Simulation summary

When BeCdHg2Zn4Se4Te4 (space group Fmm2) is calculated with PBE (remark: doubtful: it includes the strain energy of another functional's geometry), the energy of mixing from CdHgZn2Se2Te2 and BeHgZn2Se2Te2 in the Pmm2 structure is 4.771 meV/atom.